Simulation summary

diamond cubic Si (Fd-3m), Au on Si's site next to Sb on Si's site, charge -1, spin 1/2, about Cs symmetry | PBEsol on HSE06 geometries | total gold spin population 0.15 electrons | total antimony spin population 0.01 electrons | total silicon spin population 0.84 electrons